Relaxed structures from a DFT study of these cases:
- an N dangling bond (backed by two Ga and one Al) with added F near the interface of Si3N4 on the polar faces of Al0.25Ga0.75N
- an N dangling bond (backed by two Ga and one Al) near the interface of Si3N4 on the polar faces of Al0.25Ga0.75N

They can include metastable forms and reference structures, such as a clean host or a free molecule. Learned potentials proposed many of the starting structures, and made any amorphous part.

A periodic cell (Al20FGa55H20N146Si50, net moment 2 μB), relaxed in HSE06:
292
Lattice="11.4786 0 0 -0.4415 11.4701 0 -0.3003 -0.2072 23.7841" pbc="T T T"
N 0.016 6.627 0.53
N 7.511 10.409 0.612
N 10.087 1.27 0.705
N 9.145 4.408 0.698
N 6.938 2.005 0.837
N 3.782 2.728 0.832
N 0.733 3.532 0.849
N 6.054 5.026 0.761
N 2.08 8.916 0.841
N 4.231 11.09 0.791
N 8.282 7.354 0.9
N 5.204 8.053 0.883
N 10.524 9.669 0.869
N 3.073 5.818 0.967
N 1.593 0.462 1.138
Ga 6.578 0.236 1.284
Ga 8.693 2.491 1.278
Ga 10.111 7.838 1.336
Al 9.187 10.995 1.32
Al 0.257 1.769 1.442
Ga 5.645 3.202 1.409
Ga 10.918 4.872 1.398
Ga 7.798 5.561 1.45
Al 4.742 6.279 1.445
Ga 1.755 7.051 1.375
Ga 6.979 8.7 1.399
Ga 3.421 0.943 1.492
Ga 2.54 4.111 1.467
Ga 3.871 9.329 1.496
Al 0.775 10.125 1.471
N 9.176 10.923 3.239
N 6.514 0.182 3.284
N 0.345 1.754 3.327
N 8.748 2.531 3.299
N 10.936 4.846 3.316
N 10.077 7.84 3.291
N 6.925 8.634 3.347
N 0.835 10.101 3.346
N 3.458 0.963 3.408
N 5.62 3.325 3.368
N 2.546 4.066 3.414
N 7.794 5.551 3.37
N 4.802 6.335 3.366
N 1.701 7.125 3.371
N 3.865 9.323 3.415
Ga 10.045 1.238 3.946
Ga 6.96 1.997 3.901
Al 3.019 5.843 3.922
Ga 8.287 7.358 3.946
Ga 10.497 9.648 3.937
Ga 1.664 0.457 3.989
Ga 3.873 2.778 4.012
Ga 0.78 3.54 3.993
Ga 9.168 4.293 3.969
Al 6.059 5.059 3.978
Ga -0.063 6.607 4
Al 5.207 8.087 3.979
Al 2.118 8.857 4.009
Ga 7.413 10.425 3.954
Ga 4.346 11.14 4.013
N 2.977 5.849 5.849
N 1.674 0.461 5.928
N 10.073 1.226 5.9
N 6.955 1.949 5.888
N 3.868 2.753 5.944
N 0.752 3.55 5.938
N 9.228 4.308 5.915
N 6.083 5.045 5.861
N -0.055 6.562 5.947
N 8.306 7.37 5.89
N 5.18 8.135 5.867
N 2.142 8.856 5.902
N 10.514 9.653 5.883
N 7.395 10.453 5.908
N 4.352 11.133 5.966
Al 6.527 0.212 6.533
Ga 8.73 2.499 6.508
Ga 5.65 3.258 6.535
Ga 2.548 4.06 6.538
Al 10.958 4.807 6.538
Ga 7.849 5.568 6.497
Ga 4.755 6.329 6.512
Al 1.7 7.095 6.498
Ga 10.083 7.874 6.532
Ga 6.954 8.647 6.507
Al 3.882 9.367 6.515
Ga 9.183 10.916 6.545
Ga 3.443 0.964 6.579
Ga 0.355 1.743 6.575
Ga 0.807 10.14 6.568
N 6.519 0.214 8.435
N 10.974 4.793 8.429
N 7.808 5.559 8.432
N 1.709 7.095 8.385
N 6.929 8.627 8.448
N 3.909 9.33 8.407
N 3.41 0.998 8.534
N 0.398 1.702 8.538
N 8.736 2.502 8.452
N 5.615 3.285 8.492
N 2.595 4.01 8.493
N 4.81 6.32 8.472
N 10.085 7.91 8.473
N 0.827 10.187 8.53
N 9.192 10.913 8.495
Ga 9.178 4.312 9.03
Ga -0.057 6.606 9.034
Ga 8.295 7.36 9.026
Al 5.208 8.091 9.035
Ga 10.066 1.235 9.113
Ga 6.962 1.997 9.096
Al 3.883 2.758 9.112
Ga 0.827 3.518 9.144
Al 6.089 5.035 9.056
Ga 3.008 5.818 9.1
Ga 2.143 8.855 9.115
Ga 7.408 10.408 9.093
Ga 4.298 11.13 9.077
Al 1.701 0.452 9.175
Ga 10.539 9.691 9.201
N 6.115 5 10.95
N 8.329 7.381 10.932
N 5.202 8.086 10.921
N 3.89 2.763 11.009
N 9.18 4.316 10.953
N 2.956 5.843 11.045
N -0.032 6.644 10.956
N 4.256 11.043 11.015
N 1.671 0.449 11.092
N 10.052 1.295 11.053
N 7.023 1.977 11.063
N 0.809 3.498 11.136
N 2.17 8.802 11.078
N 7.417 10.41 11.053
N 10.543 9.752 11.216
Ga 10.954 4.866 11.532
Ga 6.454 0.165 11.611
Al 0.339 1.707 11.65
Al 8.77 2.581 11.575
Ga 5.657 3.225 11.637
Ga 7.847 5.621 11.595
Ga 4.774 6.275 11.572
Ga 10.083 7.899 11.619
Ga 6.972 8.595 11.578
Al 3.917 9.261 11.616
Ga 3.46 0.963 11.716
Al 1.657 7.07 11.684
Ga 2.598 4.059 11.794
Ga 9.116 11.027 11.766
Ga 0.935 10.112 11.87
H 0.217 1.513 13.227
H 3.674 1.108 13.291
N 6.101 0.024 13.447
N 8.919 2.949 13.377
N 10.787 5.196 13.458
N 8.07 5.772 13.51
N 5.019 6.111 13.465
N 9.979 7.81 13.512
N 6.975 8.286 13.465
N 1.383 7.147 13.556
N 4.057 8.682 13.565
N 5.581 3.135 13.737
N 2.962 4.287 13.665
N 9.016 -0.004 13.806
N 1.589 9.819 13.801
H 6.556 3.387 13.936
H -0.023 4.533 13.878
Si 9.142 4.564 13.936
Si 8.383 7.415 14.032
H 4.252 9.616 13.958
Si -0.225 6.836 14.125
Si 5.491 7.62 14.066
Si 4.565 4.655 14.22
H 0.475 2.662 14.303
Si 2.383 8.333 14.322
H 9.326 10.981 14.353
Si 5.632 1.353 14.485
Si 6.96 11.181 14.515
Si 8.846 1.722 14.555
N 0.576 3.399 15.009
Si 2.194 3.914 15.136
Si 0.916 10.597 15.092
N 7.281 1.386 15.17
N 1.553 0.8 15.348
N 10.689 10.644 15.481
N 9.208 4.308 15.601
N 10.127 1.843 15.717
N 3.396 2.752 15.707
N 8.45 7.857 15.742
N 4.679 0.483 15.792
N 5.69 7.67 15.777
N 6.597 10.188 15.831
N 4.723 4.846 15.948
N -0.39 6.786 15.876
Si 10.632 3.459 16.018
N 2.808 8.04 16.014
Si -0.08 0.803 16.084
Si 3.039 1.188 16.132
H 9.055 5.104 16.203
N 1.961 5.255 16.274
Si 7.031 8.601 16.355
N 1.275 10.014 16.73
Si 4.571 3.352 16.838
Si 9.803 7.582 16.761
Si 4.371 7.94 16.768
Si 5.279 10.873 16.824
H 6.452 2.053 16.966
Si 0.496 5.753 17.013
Si 3.463 5.4 17.064
Si -0.381 10.201 17.117
Si 2.499 9.168 17.445
N 4.226 9.585 17.386
N 11.071 4.229 17.457
N 5.716 2.37 17.599
H 6.798 6.054 17.688
N -0.148 0.322 17.788
N 2.579 1.371 17.766
N 10.296 8.918 17.783
N 9.392 6.44 17.963
N 4.064 6.707 17.97
N 6.809 0.104 18.11
N 3.545 4.014 18.063
N 7.051 8.772 18.08
H 1.985 0.656 18.158
H 8.735 2.185 18.227
N 0.59 6.747 18.454
Si 7.912 5.995 18.645
N 9.579 2.228 18.789
Si 2.739 2.73 18.782
Si 10.032 3.897 18.869
Si 7.33 10.358 18.875
Si 5.854 1.289 19.056
Si 10.33 0.739 19.165
N 8.344 4.444 19.206
Si 10.559 6.513 19.248
N 2.095 8.851 19.179
N 8.97 10.702 19.313
Si 10.077 9.329 19.474
Si 6.488 8.13 19.648
Si 4.27 6.277 19.693
N 1.428 3.079 19.839
Si 1.599 7.277 19.784
N 5.001 -0.116 19.886
N 3.943 2.213 19.889
N 10.927 4.956 19.928
N 5.422 4.884 20.052
N 2.556 5.876 20.136
N 7.467 6.818 20.119
N 9.859 7.796 20.189
N 4.878 7.901 20.182
N 2.135 0.333 20.321
N 6.438 2.466 20.274
Si 7.109 4.052 20.306
N 6.675 9.695 20.346
N -0.051 9.913 20.41
Si 1.687 10.075 20.405
Si 1.145 4.672 20.464
Si 4.917 3.336 20.627
Si 3.763 0.69 20.66
N 10.963 1.104 20.747
Si 4.829 9.724 20.73
Si 1.1 1.622 20.821
H -0.405 10.746 20.889
Si 8.669 7.276 21.294
H 0.122 8.215 21.346
N 0.667 7.354 21.394
N 3.069 9.883 21.539
H 7.751 0.839 21.613
N 8.416 0.243 22.106
N 7.337 4.314 22.052
N 0.765 4.809 22.185
N 9.53 5.991 22.213
N 8.004 8.638 22.178
N 3.996 0.933 22.347
N 4.464 3.623 22.263
Si 9.93 1.074 22.41
N 1.609 2.244 22.395
N 10.12 2.953 22.445
H 5.435 6.12 22.39
N 5.407 10.123 22.364
Si -0.176 6.218 22.486
Si 7.15 10.164 22.504
Si 8.948 4.325 22.712
F 11.014 -0.135 22.791
Si 5.737 4.732 22.786
Si 3.924 10.812 22.825
Si 3.363 2.407 22.891
Si 0.334 3.324 22.893
H 4.879 7.892 23.647
H 1.844 8.689 23.604
H 10.257 9.512 23.635
H 7.934 7.17 23.668

A periodic cell (Al20FGa55H20N146Si50, charge +1, net moment 1 μB), relaxed in HSE06:
292
Lattice="11.4786 0 0 -0.4415 11.4701 0 -0.3003 -0.2072 23.7841" pbc="T T T"
N 0.015 6.628 0.532
N 7.508 10.41 0.618
N 10.086 1.272 0.698
N 9.143 4.409 0.701
N 6.935 2.005 0.839
N 3.781 2.729 0.834
N 6.05 5.026 0.764
N 2.078 8.916 0.844
N 4.228 11.092 0.793
N 0.732 3.532 0.85
N 8.28 7.355 0.902
N 5.202 8.054 0.887
N 10.522 9.67 0.869
N 3.071 5.817 0.97
N 1.591 0.462 1.141
Ga 6.576 0.238 1.29
Ga 8.69 2.493 1.28
Ga 10.109 7.838 1.337
Al 9.186 10.993 1.323
Al 0.257 1.77 1.443
Ga 5.643 3.202 1.414
Ga 10.917 4.872 1.401
Al 4.739 6.28 1.449
Ga 1.754 7.051 1.379
Ga 6.976 8.699 1.403
Ga 3.419 0.944 1.496
Ga 2.539 4.112 1.471
Ga 7.795 5.561 1.453
Ga 3.869 9.329 1.498
Al 0.774 10.124 1.473
N 9.175 10.922 3.24
N 6.512 0.18 3.288
N 0.342 1.752 3.328
N 8.747 2.528 3.3
N 10.934 4.843 3.319
N 10.075 7.838 3.293
N 0.833 10.099 3.349
N 3.456 0.961 3.413
N 5.618 3.323 3.373
N 2.544 4.064 3.419
N 7.791 5.549 3.373
N 4.8 6.332 3.371
N 1.699 7.122 3.375
N 6.923 8.632 3.351
N 3.864 9.321 3.418
Ga 10.043 1.235 3.946
Ga 6.959 1.995 3.901
Al 3.017 5.84 3.923
Ga 8.285 7.356 3.947
Ga 10.496 9.645 3.936
Ga 1.662 0.454 3.989
Ga 3.871 2.775 4.015
Ga 0.778 3.537 3.994
Ga 9.166 4.291 3.969
Al 6.057 5.057 3.98
Ga -0.065 6.605 4
Al 5.205 8.085 3.981
Al 2.116 8.854 4.01
Ga 7.412 10.423 3.954
Ga 4.343 11.137 4.014
N 1.672 0.456 5.93
N 10.072 1.221 5.901
N 6.954 1.945 5.891
N 0.751 3.544 5.943
N 9.226 4.303 5.918
N 6.08 5.04 5.867
N 2.975 5.843 5.855
N 8.303 7.365 5.893
N 5.178 8.129 5.871
N 2.14 8.85 5.907
N 10.512 9.648 5.884
N 7.393 10.448 5.911
N 3.866 2.748 5.95
N -0.056 6.557 5.95
N 4.35 11.127 5.97
Al 6.525 0.206 6.53
Ga 8.729 2.494 6.504
Ga 5.65 3.253 6.532
Ga 2.546 4.054 6.536
Al 10.955 4.802 6.535
Ga 7.847 5.564 6.495
Ga 4.753 6.324 6.511
Al 1.698 7.09 6.498
Ga 10.081 7.869 6.529
Ga 6.952 8.642 6.504
Al 3.879 9.361 6.514
Ga 9.181 10.911 6.541
Ga 3.441 0.957 6.575
Ga 0.353 1.736 6.571
Ga 0.804 10.134 6.564
N 6.518 0.205 8.436
N 10.971 4.787 8.431
N 7.805 5.552 8.434
N 1.708 7.085 8.392
N 6.926 8.618 8.45
N 3.907 9.321 8.41
N 3.408 0.988 8.537
N 0.396 1.693 8.539
N 8.736 2.495 8.453
N 5.614 3.278 8.497
N 2.593 4.001 8.501
N 4.805 6.311 8.48
N 10.083 7.903 8.474
N 0.826 10.179 8.531
N 9.191 10.906 8.495
Ga 9.174 4.305 9.024
Ga -0.061 6.6 9.03
Ga 8.293 7.354 9.02
Al 5.206 8.084 9.032
Ga 10.064 1.227 9.109
Ga 6.964 1.987 9.086
Al 3.884 2.744 9.098
Ga 0.817 3.509 9.126
Al 6.089 5.029 9.051
Ga 3.006 5.81 9.093
Ga 2.14 8.848 9.11
Ga 7.408 10.399 9.085
Ga 4.297 11.12 9.071
Al 1.697 0.443 9.171
Ga 10.536 9.683 9.193
N 8.327 7.373 10.931
N 5.197 8.074 10.924
N 3.895 2.745 11.01
N 9.177 4.308 10.951
N 6.113 4.995 10.955
N -0.034 6.636 10.957
N 7.417 10.4 11.049
N 4.256 11.031 11.015
N 1.668 0.438 11.095
N 10.051 1.287 11.055
N 7.022 1.967 11.061
N 0.806 3.49 11.135
N 2.955 5.823 11.066
N 2.168 8.788 11.08
N 10.541 9.742 11.213
Ga 10.945 4.861 11.526
Ga 6.457 0.153 11.601
Al 0.335 1.697 11.647
Al 8.77 2.573 11.571
Ga 5.666 3.218 11.612
Ga 7.852 5.616 11.59
Ga 4.779 6.269 11.566
Ga 10.078 7.892 11.614
Ga 6.971 8.588 11.572
Al 3.912 9.251 11.611
Ga 3.458 0.935 11.712
Ga 2.598 4.025 11.709
Al 1.65 7.062 11.682
Ga 9.117 11.016 11.757
Ga 0.927 10.098 11.861
H 0.225 1.547 13.231
H 3.673 1.106 13.285
N 6.118 0.017 13.44
N 8.905 2.947 13.377
N 10.769 5.192 13.454
N 8.05 5.767 13.513
N 4.982 6.113 13.479
N 9.975 7.802 13.509
N 6.968 8.278 13.461
N 1.397 7.101 13.568
N 4.049 8.678 13.566
N 3.013 4.252 13.71
N 9.03 -0.012 13.802
N 5.604 3.134 13.754
N 1.57 9.79 13.8
H 6.594 3.365 13.908
H -0.045 4.527 13.87
Si 9.127 4.56 13.937
Si 8.378 7.411 14.034
H 4.238 9.614 13.957
Si -0.234 6.827 14.127
Si 5.483 7.635 14.072
H 0.489 2.686 14.307
Si 4.669 4.655 14.271
Si 2.38 8.319 14.33
H 9.343 10.975 14.348
Si 5.67 1.34 14.478
Si 8.859 1.713 14.547
Si 6.977 11.166 14.509
N 0.567 3.428 15.014
Si 0.912 10.59 15.088
N 7.298 1.373 15.17
Si 2.149 3.961 15.219
N 1.556 0.801 15.323
N 10.689 10.649 15.481
N 9.194 4.313 15.605
N 10.138 1.852 15.706
N 3.371 2.802 15.671
N 8.447 7.858 15.742
N 4.683 0.518 15.772
N 5.687 7.673 15.779
N 6.595 10.187 15.828
N -0.393 6.792 15.876
Si 10.615 3.47 16.03
N 4.763 4.856 15.977
N 2.808 8.038 16.022
Si -0.078 0.805 16.079
Si 3.041 1.199 16.09
H 9.036 5.112 16.203
N 1.972 5.297 16.297
Si 7.031 8.601 16.361
N 1.275 10.022 16.726
Si 4.594 3.364 16.848
Si 9.799 7.59 16.766
Si 4.373 7.958 16.774
Si 5.286 10.887 16.823
H 6.47 2.064 16.968
Si 0.482 5.778 17.031
Si 3.485 5.422 17.09
Si -0.38 10.208 17.119
Si 2.495 9.179 17.45
N 4.22 9.607 17.371
N 11.078 4.242 17.458
N 5.722 2.373 17.59
N 2.583 1.407 17.722
H 6.806 6.06 17.687
N -0.136 0.335 17.784
N 10.294 8.927 17.783
N 3.542 4.009 18.043
N 9.397 6.447 17.968
N 4.082 6.725 17.982
N 6.804 0.116 18.106
H 1.95 0.701 18.076
N 7.047 8.779 18.08
H 8.718 2.197 18.256
N 0.587 6.764 18.461
Si 7.915 6.002 18.651
N 9.589 2.239 18.774
Si 2.747 2.728 18.785
Si 10.034 3.907 18.876
Si 7.328 10.369 18.875
Si 5.842 1.294 19.067
Si 10.335 0.751 19.166
N 8.349 4.451 19.211
N 2.099 8.86 19.177
Si 10.559 6.525 19.263
N 8.97 10.716 19.303
Si 10.074 9.34 19.478
Si 4.279 6.291 19.714
Si 6.492 8.139 19.654
N 1.448 3.086 19.843
Si 1.601 7.288 19.791
N 5.005 -0.118 19.886
N 3.975 2.202 19.859
N 10.936 4.963 19.929
N 5.419 4.887 20.046
N 2.561 5.884 20.129
N 7.468 6.824 20.121
N 9.855 7.808 20.195
N 4.882 7.911 20.192
N 2.139 0.348 20.298
N 6.446 2.473 20.27
Si 7.114 4.058 20.312
N 6.677 9.705 20.344
N -0.049 9.923 20.405
Si 1.688 10.088 20.4
Si 1.153 4.679 20.471
Si 4.923 3.337 20.628
Si 3.765 0.685 20.661
N 10.967 1.113 20.743
Si 4.834 9.732 20.736
Si 1.102 1.627 20.821
H -0.404 10.754 20.889
Si 8.667 7.282 21.302
H 0.124 8.221 21.348
N 0.667 7.359 21.392
N 3.067 9.898 21.535
H 7.76 0.834 21.604
N 8.418 0.244 22.112
N 7.334 4.32 22.055
N 0.768 4.813 22.187
N 9.531 5.994 22.212
N 7.998 8.642 22.183
N 3.996 0.94 22.343
N 4.459 3.625 22.257
Si 9.925 1.078 22.435
N 1.609 2.246 22.394
N 10.12 2.958 22.447
H 5.428 6.12 22.389
N 5.406 10.13 22.367
Si -0.176 6.22 22.492
Si 7.15 10.171 22.518
Si 8.948 4.329 22.716
F 11.021 -0.128 22.787
Si 5.733 4.734 22.791
Si 3.923 10.819 22.828
Si 3.36 2.409 22.895
Si 0.334 3.327 22.895
H 1.842 8.689 23.607
H 10.258 9.514 23.635
H 7.928 7.17 23.67
H 4.878 7.891 23.651
